Relaxed structures from a DFT study of these cases:
- an O vacancy with added 2 F near the interface of amorphous SiO2 on β-Ga2O3(-201)
- an O vacancy near the interface of amorphous SiO2 on β-Ga2O3(-201)

They can include metastable forms and reference structures, such as a clean host or a free molecule. Learned potentials proposed many of the starting structures, and made any amorphous part.

A periodic cell (F2Ga60O155Si33, charge +1, net moment 1 μB), relaxed in r2SCAN:
250
Lattice="10.5862 0 0 0.3246 10.5813 0 0 0 27.0751" pbc="T T T"
Ga 4.125 6.869 0.286
Ga 8.025 0.612 0.384
Ga 10.308 2.908 0.607
Ga 1.786 4.799 0.693
O 9.808 1.136 0.869
O 3.55 5.189 0.867
O 5.85 7.198 0.902
O 8.075 9.423 0.93
O 1.482 3.046 1.11
O 8.976 6.542 1.066
O 2.11 0.372 1.222
Ga 6.401 8.86 1.318
O 10.788 8.893 1.285
O 6.95 1.66 1.422
O 3.068 8.024 1.381
O 4.183 2.425 1.544
O 6.313 4.504 1.481
O 5.173 10.152 1.53
O 9.114 3.871 1.562
O 0.864 6.008 1.692
Ga 0.167 0.085 2.282
Ga 7.485 3.262 2.276
Ga 4.585 4.249 2.285
Ga 6.659 6.149 2.32
Ga 9.066 8.47 2.286
Ga 5.418 1.156 2.439
Ga 1.506 7.576 2.433
Ga 3.551 9.628 2.399
Ga 2.409 2.107 2.458
Ga 9.729 5.481 2.541
O 7.237 8.002 2.982
O 0.786 1.538 3.336
O 1.752 9.349 3.325
O 9.564 10.061 3.282
O 3.538 0.821 3.436
O 5.715 2.875 3.435
O 3.012 3.704 3.365
O 7.989 5.309 3.445
O 5.138 5.743 3.41
O 10.074 7.299 3.425
O 8.528 2.293 3.646
O 6.429 0.081 3.672
O 0.181 4.385 3.71
O 4.581 8.58 3.668
O 2.372 6.547 3.77
Ga 8.096 0.607 4.206
Ga 10.219 2.718 4.206
Ga 1.874 4.848 4.247
Ga 4.075 6.928 4.286
Ga 6.249 9.02 4.291
Ga 1.558 9.455 5.23
Ga 3.434 0.968 5.314
Ga 5.588 3.112 5.282
Ga 7.786 5.26 5.296
Ga 9.956 7.352 5.298
O 7.289 3.573 5.823
O 1.059 7.795 5.84
O 3.245 9.866 5.819
O 5.124 1.425 5.856
O 9.485 5.671 5.875
O 0.056 0.072 5.982
O 2.268 2.186 6.046
O 4.433 4.31 6.045
O 6.597 6.462 6.005
O 8.739 8.549 5.98
O 7.911 0.744 6.058
O 10.098 2.846 6.063
O 1.693 4.954 6.095
O 3.871 7.076 6.116
O 6.038 9.19 6.097
Ga 9.411 10.068 7.05
Ga 6.12 0.387 7.133
Ga 0.704 1.594 7.061
Ga 8.309 2.493 7.067
Ga 2.897 3.718 7.113
Ga 10.517 4.585 7.116
Ga 5.068 5.831 7.107
Ga 2.096 6.712 7.103
Ga 7.224 7.957 7.12
Ga 4.252 8.834 7.13
O 9.52 1.247 8.062
O 6.788 1.915 8.148
O 1.122 3.346 8.14
O 8.957 3.984 8.142
O 3.292 5.455 8.116
O 0.549 6.123 8.126
O 5.478 7.58 8.104
O 2.7 8.247 8.111
O 7.642 9.71 8.089
O 4.86 10.398 8.091
O 10.438 8.979 8.247
O 1.705 0.513 8.278
O 3.944 2.656 8.327
O 6.125 4.744 8.282
O 8.276 6.849 8.287
Ga 3.373 1.002 8.908
Ga 7.791 5.182 8.907
Ga 9.957 7.317 8.859
Ga 1.53 9.429 8.884
Ga 5.614 3.099 8.96
Ga 9.379 1.383 9.899
Ga 0.989 3.457 10.029
Ga 3.162 5.563 9.983
Ga 5.332 7.681 9.975
Ga 7.466 9.867 9.97
O 7.044 8.14 10.433
O 9.192 10.287 10.413
O 4.866 5.981 10.453
O 0.446 1.801 10.564
O 2.673 3.904 10.591
O 5.948 0.424 10.73
O 3.132 1.181 10.717
O 9.845 7.369 10.712
O 4.24 8.935 10.687
O 1.354 9.463 10.717
O 5.62 3.271 10.803
O 7.685 5.252 10.765
O 2.076 6.822 10.766
O 10.405 4.647 10.873
O 8.362 2.397 11.145
Ga 8.017 7.093 11.65
Ga 10.248 9.214 11.649
Ga 0.544 6.223 11.694
Ga 4.635 10.567 11.749
Ga 5.761 4.927 11.814
Ga 2.753 8.391 11.778
Ga 1.511 0.725 11.902
Ga 8.821 4.184 11.911
Ga 6.441 1.89 11.955
Ga 3.551 2.869 12.039
O 6.388 6.496 12.591
O 8.688 8.691 12.559
O 10.43 0.209 12.662
O 4.755 1.59 12.729
O 3.027 10.05 12.666
Ga 9.167 1.477 12.816
O 4.203 4.476 12.844
O 0.732 7.878 12.845
O 1.941 2.341 12.909
O 8.979 5.941 12.935
O 7.545 0.749 13.032
O 1.461 5.177 12.991
O 3.739 7.32 13.03
O 6.928 3.654 13.134
F 5.821 9.335 13.132
O 9.702 3.157 13.287
Ga 0.854 3.573 13.733
Ga 3.103 5.743 13.656
Ga 5.486 7.54 13.815
Ga 7.681 9.595 13.78
Si 8.413 6.487 14.438
O 7.364 7.763 14.526
Si 0.547 7.873 14.484
Si 6.93 3.763 14.815
O 9.769 7.174 15.043
O 0.824 9.366 14.977
O 7.782 5.149 15.128
O 1.673 6.846 15.052
F 7.062 10.49 15.241
O 0.703 4.21 15.434
O 4.782 7.291 15.444
O 7.493 2.391 15.458
O 5.441 3.954 15.478
O 9.085 0.189 15.648
O 3.119 5.125 15.66
Si 1.486 5.491 15.972
Si 0.351 10.399 16.14
O 1.013 1.111 16.318
Si 7.816 1.045 16.366
O 3.167 2.717 16.374
Si 4.127 4.015 16.403
Si 4.767 8.042 16.841
O 3.763 9.333 16.94
O 6.267 8.533 17.247
Si 2.041 1.962 17.278
O 6.665 0.506 17.429
O 0.923 5.956 17.38
O 0.404 9.49 17.465
O 8.813 1.665 17.551
O 4.408 4.482 17.933
O 4.158 7.059 17.994
O 8.057 4.075 18.14
O 2.916 1.02 18.232
O 1.285 2.986 18.287
Si 6.562 9.77 18.253
Si 3.645 10.063 18.398
O 9.057 6.384 18.622
O 6.407 6.04 18.747
Si 10.672 6.243 18.747
Si 8.421 2.625 18.761
Si 4.808 5.827 18.794
Si 7.842 5.395 19.047
Si 0.837 9.168 18.986
O 5.137 9.984 19.053
O 2.407 9.438 19.246
O 0.622 7.618 19.349
O 7.781 9.365 19.251
O 7.097 2.167 19.587
Si 0.568 3.413 19.687
O 0.425 5.021 19.725
O 9.699 2.72 19.757
O 10.384 10.056 19.862
O 4.275 5.838 20.324
Si 8.874 9.729 20.384
O 7.859 4.962 20.608
O 1.361 3.06 21.037
Si 6.94 1.568 21.081
O 8.036 0.409 21.23
O 5.461 0.941 21.284
O 9.054 8.495 21.421
O 3.299 10.297 21.744
Si 4.371 5.574 21.934
Si 7.288 4.361 22.001
O 7.332 2.748 22.111
Si 4.12 0.84 22.166
O 3.491 2.306 22.202
O 5.721 4.721 22.183
Si 2.289 3.353 22.32
O 2.997 4.805 22.351
O 0.882 8.781 22.571
Si 9.83 8.638 22.831
Si 2.152 9.786 22.829
O 4.508 6.873 22.914
O 8.264 4.958 23.14
O 1.154 0.584 23.319
O 9.301 10.005 23.549
O 4.555 0.524 23.698
O 1.422 3.117 23.706
O 9.343 7.351 23.691
O 3.052 9.209 24.043
Si 8.261 6.214 24.149
O 6.726 6.64 24.292
Si 0.904 1.742 24.386
Si 5.211 7.178 24.371
Si 4.403 9.904 24.642
O 5.513 8.759 24.669
O 9.919 1.633 24.787
Si 8.993 0.27 24.912
O 8.7 5.741 25.626
O 4.265 6.665 25.574
O 7.669 0.75 25.682
O 1.667 1.446 25.816
O 9.916 9.746 25.973
O 4.085 10.486 26.132
O 10.796 7.242 26.312
O 1.802 9.38 26.35
Si 2.256 0.18 26.652
O 0.16 4.647 26.715
Si 0.365 8.79 26.699
Si 9.779 6.037 26.759

A periodic cell (F2Ga60O155Si33), relaxed in r2SCAN:
250
Lattice="10.5862 0 0 0.3246 10.5813 0 0 0 27.0751" pbc="T T T"
Ga 4.106 6.855 0.298
Ga 8.005 0.598 0.381
Ga 10.274 2.891 0.641
Ga 1.768 4.769 0.682
O 9.795 1.109 0.845
O 3.523 5.176 0.822
O 5.834 7.183 0.896
O 8.058 9.399 0.901
O 1.442 3.028 1.101
O 8.966 6.53 1.05
O 2.077 0.325 1.212
Ga 6.383 8.847 1.327
O 10.773 8.874 1.273
O 6.951 1.648 1.412
O 3.042 8.008 1.385
O 4.128 2.386 1.47
O 6.306 4.48 1.452
O 5.144 10.121 1.523
O 9.08 3.86 1.574
O 0.844 5.978 1.69
Ga 4.568 4.098 2.205
Ga 0.166 0.08 2.281
Ga 5.327 1.22 2.341
Ga 7.452 3.243 2.309
Ga 6.597 6.109 2.32
Ga 9.042 8.463 2.278
Ga 2.486 2.101 2.395
Ga 1.484 7.552 2.429
Ga 3.534 9.614 2.417
Ga 9.701 5.462 2.536
O 7.212 7.997 2.977
O 0.803 1.529 3.308
O 1.716 9.321 3.33
O 9.538 10.055 3.265
O 2.987 3.688 3.386
O 7.961 5.308 3.446
O 5.086 5.686 3.374
O 10.05 7.285 3.415
O 3.496 0.75 3.451
O 5.791 2.879 3.453
O 6.379 0.1 3.634
O 8.543 2.276 3.654
O 0.139 4.38 3.732
O 4.549 8.543 3.673
O 2.328 6.544 3.79
Ga 8.046 0.604 4.174
Ga 10.239 2.68 4.199
Ga 1.851 4.824 4.225
Ga 4.056 6.876 4.26
Ga 6.208 9.045 4.257
Ga 1.544 9.429 5.225
Ga 3.412 0.941 5.294
Ga 5.601 3.081 5.262
Ga 7.784 5.219 5.291
Ga 9.945 7.325 5.283
O 3.221 9.842 5.842
O 5.095 1.407 5.863
O 7.29 3.55 5.865
O 9.471 5.655 5.889
O 1.037 7.776 5.857
O 0.047 0.044 5.998
O 7.893 0.713 6.05
O 6.59 6.419 6.009
O 8.736 8.517 5.986
O 2.252 2.144 6.064
O 10.094 2.812 6.068
O 4.441 4.27 6.054
O 1.681 4.924 6.09
O 3.86 7.04 6.104
O 6.026 9.165 6.079
Ga 9.399 10.049 7.044
Ga 6.105 0.358 7.106
Ga 0.683 1.565 7.077
Ga 8.306 2.455 7.084
Ga 2.892 3.682 7.085
Ga 10.513 4.549 7.1
Ga 5.062 5.793 7.088
Ga 2.09 6.677 7.082
Ga 7.215 7.923 7.087
Ga 4.24 8.8 7.109
O 9.497 1.216 8.102
O 6.763 1.874 8.147
O 1.11 3.313 8.141
O 8.962 3.959 8.147
O 3.283 5.424 8.103
O 0.551 6.081 8.133
O 5.466 7.553 8.089
O 2.696 8.205 8.121
O 7.628 9.669 8.072
O 4.859 10.355 8.1
O 10.421 8.95 8.249
O 1.691 0.483 8.293
O 3.921 2.634 8.329
O 6.104 4.725 8.306
O 8.253 6.822 8.294
Ga 9.947 7.279 8.824
Ga 3.366 0.971 8.88
Ga 5.599 3.067 8.943
Ga 7.786 5.143 8.896
Ga 1.516 9.395 8.868
Ga 5.31 7.656 9.946
Ga 7.47 9.796 9.935
Ga 9.327 1.361 9.977
Ga 0.968 3.41 10.016
Ga 3.129 5.536 9.954
O 7.019 8.087 10.442
O 9.178 10.232 10.411
O 4.825 5.97 10.456
O 0.428 1.76 10.572
O 2.64 3.89 10.593
O 3.153 1.165 10.703
O 9.835 7.312 10.685
O 4.238 8.903 10.706
O 1.344 9.438 10.709
O 5.982 0.331 10.768
O 5.526 3.223 10.799
O 7.66 5.204 10.765
O 2.057 6.784 10.786
O 10.374 4.561 10.913
O 8.19 2.425 10.999
Ga 8.02 7.003 11.603
Ga 10.235 9.201 11.628
Ga 0.495 6.179 11.674
Ga 4.63 10.546 11.736
Ga 5.761 4.895 11.75
Ga 2.728 8.374 11.767
Ga 1.485 0.715 11.888
Ga 6.528 1.817 11.904
Ga 8.779 4.019 11.899
Ga 3.617 2.81 11.956
O 8.689 8.607 12.523
O 6.379 6.438 12.596
O 10.428 0.158 12.682
O 4.825 1.544 12.714
O 3.015 10.038 12.653
O 4.226 4.419 12.823
O 0.73 7.873 12.831
O 1.986 2.312 12.888
O 9.004 5.891 12.92
O 1.432 5.164 12.983
O 3.723 7.297 13.039
O 7.576 0.688 13.128
O 6.979 3.645 13.114
O 9.709 3.022 13.3
F 5.778 9.332 13.261
Ga 9.262 1.256 13.533
Ga 3.107 5.679 13.547
Ga 0.863 3.532 13.668
Ga 7.637 9.492 13.687
Ga 5.466 7.467 13.813
Si 8.442 6.473 14.396
O 7.346 7.709 14.5
Si 0.558 7.882 14.462
Si 6.968 3.79 14.773
O 1.66 6.853 15.045
O 9.761 7.219 15.019
O 0.86 9.376 14.977
O 7.858 5.131 15.13
O 9.44 0.711 15.431
O 7.484 2.382 15.417
O 0.747 4.165 15.389
F 7.73 10.194 15.446
O 5.503 4.034 15.455
O 4.788 7.325 15.47
O 3.142 5.138 15.599
Si 1.505 5.469 15.907
Si 0.53 10.529 16.06
O 1.291 1.119 16.305
Si 7.865 1.086 16.34
O 3.308 2.766 16.417
Si 4.192 4.107 16.375
Si 4.796 8.123 16.833
O 3.81 9.436 16.916
O 6.302 8.619 17.213
O 6.582 0.619 17.318
Si 2.191 2.029 17.322
O 0.944 5.902 17.331
O 0.304 9.695 17.413
O 8.816 1.591 17.587
O 4.44 4.606 17.898
O 4.198 7.186 18.033
O 7.983 4.029 18.105
Si 6.578 9.874 18.202
O 3.036 1.112 18.326
O 1.337 3.021 18.282
Si 3.684 10.127 18.395
O 9.067 6.323 18.549
Si 10.685 6.252 18.669
Si 8.405 2.609 18.761
Si 4.83 5.922 18.795
O 6.434 6.095 18.754
Si 0.808 9.255 18.894
Si 7.839 5.37 19.01
O 2.382 9.502 19.14
O 5.173 10.013 19.052
O 0.578 7.69 19.167
O 7.832 9.509 19.174
O 7.102 2.13 19.599
O 9.713 2.778 19.698
Si 0.589 3.466 19.666
O 0.469 5.079 19.701
O 10.41 10.105 19.856
O 4.272 5.89 20.312
Si 8.898 9.776 20.364
O 7.879 4.927 20.567
O 1.325 3.098 21.037
Si 6.947 1.557 21.108
O 8.074 0.43 21.252
O 5.489 0.895 21.319
O 9.059 8.514 21.367
O 3.31 10.266 21.703
Si 4.374 5.588 21.918
Si 7.295 4.369 21.978
Si 4.105 0.829 22.146
O 3.491 2.3 22.075
O 7.327 2.757 22.112
O 5.729 4.735 22.129
Si 2.299 3.345 22.299
O 3.012 4.795 22.324
O 0.882 8.772 22.518
Si 9.83 8.64 22.794
Si 2.154 9.771 22.796
O 4.503 6.873 22.9
O 8.269 4.972 23.107
O 1.169 0.581 23.26
O 9.31 9.997 23.525
O 9.343 7.346 23.634
O 4.463 0.576 23.705
O 1.469 3.086 23.695
O 3.043 9.191 24.011
Si 8.263 6.222 24.129
O 6.727 6.649 24.252
Si 0.936 1.708 24.374
Si 5.219 7.205 24.351
O 5.535 8.797 24.552
Si 4.385 9.901 24.623
O 9.949 1.601 24.758
Si 9.01 0.249 24.906
O 8.698 5.756 25.6
O 4.282 6.737 25.568
O 7.686 0.738 25.661
O 1.708 1.394 25.779
O 9.919 9.707 25.941
O 4.091 10.414 26.131
O 10.796 7.219 26.298
O 1.798 9.35 26.326
Si 2.267 0.139 26.658
O 10.713 4.628 26.705
Si 0.365 8.765 26.696
Si 9.771 6.023 26.756

A periodic cell (F2Ga60O155Si33), relaxed in r2SCAN:
250
Lattice="10.5862 0 0 0.3246 10.5813 0 0 0 27.0751" pbc="T T T"
Ga 4.122 6.869 0.302
Ga 8.021 0.614 0.392
Ga 10.289 2.91 0.645
Ga 1.783 4.787 0.691
O 3.537 5.193 0.84
O 9.808 1.129 0.86
O 5.848 7.201 0.904
O 8.073 9.417 0.916
O 1.456 3.047 1.116
O 8.98 6.55 1.068
O 2.092 0.339 1.224
Ga 6.399 8.864 1.333
O 10.788 8.888 1.287
O 6.968 1.665 1.426
O 3.063 8.023 1.394
O 4.143 2.405 1.479
O 6.321 4.5 1.46
O 5.161 10.138 1.532
O 9.1 3.879 1.586
O 0.861 5.997 1.701
Ga 4.583 4.117 2.214
Ga 0.183 0.097 2.287
Ga 5.342 1.239 2.347
Ga 7.468 3.263 2.314
Ga 6.613 6.129 2.327
Ga 9.058 8.478 2.288
Ga 2.502 2.119 2.405
Ga 1.505 7.569 2.435
Ga 3.551 9.631 2.422
Ga 9.719 5.482 2.547
O 7.226 8.015 2.988
O 0.821 1.546 3.319
O 1.736 9.337 3.337
O 9.555 10.073 3.273
O 3.005 3.705 3.402
O 5.106 5.704 3.388
O 10.066 7.303 3.429
O 3.515 0.77 3.461
O 5.806 2.899 3.46
O 7.978 5.329 3.455
O 6.39 0.119 3.644
O 8.556 2.3 3.664
O 0.158 4.404 3.744
O 4.564 8.564 3.686
O 2.345 6.564 3.803
Ga 8.06 0.624 4.171
Ga 10.255 2.704 4.196
Ga 1.871 4.844 4.238
Ga 4.074 6.895 4.27
Ga 6.225 9.063 4.267
Ga 1.569 9.444 5.227
Ga 3.44 0.96 5.302
Ga 5.612 3.11 5.265
Ga 7.797 5.251 5.296
Ga 9.965 7.342 5.294
O 5.118 1.437 5.879
O 7.301 3.581 5.867
O 9.484 5.675 5.905
O 1.054 7.798 5.87
O 3.241 9.866 5.853
O 0.07 0.061 5.992
O 7.91 0.736 6.048
O 6.608 6.448 6.021
O 8.752 8.536 5.995
O 2.283 2.17 6.072
O 10.117 2.838 6.068
O 4.457 4.295 6.067
O 1.7 4.948 6.104
O 3.878 7.063 6.116
O 6.045 9.19 6.09
Ga 9.418 10.061 7.03
Ga 6.126 0.383 7.118
Ga 0.716 1.584 7.056
Ga 8.324 2.485 7.058
Ga 2.914 3.708 7.103
Ga 10.533 4.574 7.113
Ga 5.08 5.82 7.099
Ga 2.107 6.7 7.097
Ga 7.23 7.951 7.105
Ga 4.259 8.825 7.121
O 9.526 1.236 8.058
O 1.131 3.338 8.149
O 3.302 5.447 8.121
O 0.562 6.112 8.145
O 5.485 7.578 8.103
O 2.713 8.23 8.127
O 7.646 9.704 8.087
O 4.874 10.385 8.105
O 6.806 1.9 8.165
O 8.978 3.968 8.165
O 1.703 0.511 8.301
O 6.126 4.748 8.309
O 8.273 6.851 8.306
O 10.434 8.984 8.264
O 3.946 2.657 8.35
Ga 9.962 7.311 8.847
Ga 3.381 0.993 8.899
Ga 7.804 5.173 8.899
Ga 1.537 9.418 8.876
Ga 5.627 3.089 8.951
Ga 9.376 1.383 9.883
Ga 0.989 3.453 10.022
Ga 3.165 5.559 9.974
Ga 5.335 7.682 9.962
Ga 7.465 9.867 9.954
O 7.038 8.146 10.449
O 9.183 10.296 10.428
O 4.861 5.989 10.469
O 0.434 1.804 10.58
O 2.667 3.908 10.605
O 5.952 0.415 10.74
O 3.134 1.179 10.718
O 9.848 7.366 10.71
O 4.247 8.93 10.696
O 1.358 9.458 10.717
O 5.62 3.264 10.806
O 7.688 5.248 10.768
O 2.086 6.815 10.781
O 10.41 4.642 10.883
O 8.361 2.394 11.144
Ga 8.021 7.087 11.641
Ga 10.249 9.209 11.639
Ga 0.547 6.221 11.689
Ga 4.635 10.562 11.745
Ga 5.767 4.924 11.802
Ga 2.757 8.388 11.777
Ga 1.513 0.717 11.894
Ga 8.825 4.18 11.908
Ga 6.441 1.884 11.954
Ga 3.556 2.858 12.024
O 6.397 6.482 12.604
O 8.698 8.681 12.565
O 10.435 0.199 12.666
O 4.758 1.583 12.733
O 3.029 10.046 12.669
Ga 9.174 1.472 12.786
O 4.212 4.463 12.844
O 0.734 7.871 12.847
O 1.947 2.332 12.911
O 8.983 5.937 12.937
O 7.551 0.75 13.04
O 1.458 5.176 12.999
O 3.74 7.319 13.044
O 6.932 3.646 13.139
F 5.823 9.332 13.146
O 9.702 3.148 13.286
Ga 3.109 5.729 13.633
Ga 0.855 3.563 13.723
Ga 5.491 7.532 13.815
Ga 7.683 9.593 13.77
Si 8.412 6.485 14.434
O 7.367 7.763 14.531
Si 0.547 7.867 14.482
Si 6.934 3.759 14.813
O 9.769 7.168 15.046
O 0.826 9.361 14.976
O 7.782 5.146 15.131
O 1.672 6.846 15.061
F 7.075 10.485 15.246
O 0.708 4.198 15.431
O 7.495 2.39 15.467
O 5.444 3.947 15.482
O 4.797 7.286 15.453
O 9.09 0.183 15.662
O 3.122 5.12 15.657
Si 1.488 5.483 15.963
Si 0.356 10.391 16.14
O 1.018 1.103 16.325
Si 7.815 1.039 16.365
O 3.168 2.715 16.388
Si 4.128 4.014 16.402
Si 4.779 8.04 16.845
O 3.779 9.335 16.941
Si 2.04 1.956 17.286
O 6.277 8.53 17.261
O 6.657 0.508 17.429
O 0.925 5.938 17.378
O 0.416 9.477 17.462
O 8.804 1.657 17.561
O 4.41 4.484 17.932
O 4.163 7.062 18
O 8.041 4.066 18.144
O 2.914 1.013 18.241
O 1.279 2.973 18.297
Si 6.568 9.773 18.26
Si 3.652 10.058 18.402
O 9.056 6.374 18.613
Si 10.671 6.232 18.738
Si 8.405 2.618 18.767
Si 4.809 5.826 18.797
O 6.407 6.04 18.755
Si 0.847 9.156 18.983
Si 7.841 5.39 19.05
O 5.142 9.985 19.061
O 2.417 9.418 19.242
O 0.623 7.607 19.342
O 7.791 9.376 19.255
O 7.083 2.161 19.598
Si 0.556 3.406 19.694
O 0.416 5.014 19.723
O 9.685 2.717 19.759
O 10.4 10.05 19.856
O 4.272 5.831 20.323
Si 8.891 9.732 20.385
O 7.867 4.958 20.611
O 1.335 3.061 21.049
Si 6.952 1.56 21.096
O 8.071 0.421 21.226
O 5.492 0.899 21.319
O 9.063 8.497 21.417
O 3.316 10.275 21.733
Si 4.374 5.566 21.935
Si 7.295 4.36 22.008
O 3.503 2.302 22.113
O 7.341 2.746 22.117
Si 4.12 0.831 22.163
O 5.726 4.713 22.173
Si 2.298 3.337 22.313
O 3.002 4.792 22.345
O 0.891 8.771 22.556
Si 9.839 8.636 22.832
Si 2.163 9.773 22.822
O 4.508 6.865 22.906
O 8.272 4.956 23.143
O 1.171 0.578 23.291
O 9.314 10.003 23.545
O 4.493 0.569 23.718
O 1.465 3.09 23.709
O 9.352 7.343 23.679
O 3.057 9.194 24.034
Si 8.267 6.216 24.153
O 6.73 6.643 24.267
Si 0.938 1.715 24.392
Si 5.222 7.199 24.356
O 5.542 8.788 24.573
Si 4.402 9.902 24.637
O 9.951 1.614 24.78
Si 9.013 0.261 24.92
O 8.694 5.756 25.631
O 4.284 6.73 25.575
O 7.688 0.748 25.676
O 1.713 1.408 25.799
O 9.927 9.726 25.962
O 4.104 10.424 26.144
O 10.801 7.234 26.31
O 1.809 9.362 26.34
Si 2.279 0.15 26.668
O 0.141 4.646 26.717
Si 0.374 8.779 26.708
Si 9.779 6.037 26.77
